Computed values

Crystal; Space group; Functional; Result
RhRuNbTa; No. 119; r2SCAN; "mean Bader basin volume (Ta) 13.9 Å³; mean Bader basin volume (Nb) 13.3 Å³; mean Bader basin volume (Ru) 18.0 Å³; mean Bader basin volume (Rh) 17.7 Å³"
Hf2ZrNi4P4; Pm; r2SCAN; "electrons per atom (filled shells, P 3p) 3.8; band centre from the Fermi level (filled shells, P 3p) -4.77 eV"
Hf3Zr2Ga3; P63/mcm; r2SCAN; formation energy -0.5 eV/atom
La4RhPS2; P2/m; r2SCAN+rVV10; "permittivity at 633 nm (ε1) 8.4; permittivity at 633 nm (ε2) 8.1"
Cu5YS4; No. 71; r2SCAN; "field gradient Vzz (Y) -1.81 ×10²¹ V/m²; field gradient's asymmetry (Y) 0.16"
Sn3MgSr; No. 119; r2SCAN; "states at the Fermi level per eV per atom of its element (Sr 4d) 0.35; states at the Fermi level per eV per atom of its element (Sn 5s) 0.12; states at the Fermi level per eV per atom of its element (Sn 5p) 0.38"
GaSe2; P1; r2SCAN+rVV10 shifted to the HSE06 gap; "calculated onset above band gap 0.16 eV; onset of direct absorption at 10 per μm 2.76 eV; direct absorption at 589 nm 0.00 per μm; efficiency of an ideal solar cell 0.5 μm thick by direct absorption 17.0 %"
YScSi2; Amm2; r2SCAN; "mean Bader basin volume (Y) 15.9 Å³; mean Bader basin volume (Sc) 12.7 Å³; mean Bader basin volume (Si) 25.7 Å³"
Ag2HgGeSe2S2; C2; r2SCAN+rVV10; "mean Bader basin volume (Ag) 21.9 Å³; mean Bader basin volume (Hg) 25.4 Å³; mean Bader basin volume (Ge) 14.6 Å³; mean Bader basin volume (Se) 29.0 Å³; mean Bader basin volume (S) 25.2 Å³"
SnNiCoMg; No. 216; r2SCAN; "shear modulus 71.4 GPa; Young's modulus 178 GPa; Poisson ratio 0.25; density 7.51 g/cm³; hydrostatic bulk modulus 119 GPa; universal anisotropy index 0.72"
Sr2Rh3Sn5; Ibam; r2SCAN; "field gradient Vzz (Sr) 1.53 ×10²¹ V/m²; field gradient's asymmetry (Sr) 0.30; quadrupole coupling size (Sr) 11.3 MHz; highest NQR line (Sr) 1.87 MHz"
double perovskite IrZnLa2O6; -; r2SCAN; "electron density of states mass 3.2 m_e; effective density of conduction states at 300 K 1.4e+20 per cm³; distance to the next conduction band of its spin 0.00 eV; distance to the conduction bottom of the other spin 2.11 eV; hole mass 4.6 m_e; hole density of states mass 4.1 m_e"
NaLiCdTe2; P3m1; HSE06; "calculated least direct gap 1.86 eV; calculated band gap with spin-orbit coupling 1.57 eV; calculated least direct gap with spin-orbit coupling 1.57 eV"
PuAgFr2Br6; No. 225; r2SCAN+U; formation energy -1.7 eV/atom
FeLa2N2; No. 139; r2SCAN; magnetic moment 0.0 μB/atom
SnTi2N; No. 160; r2SCAN; "nearest neighbours (Ti–N) 2.10 Å; nearest neighbours (Ti–Sn) 2.91 Å"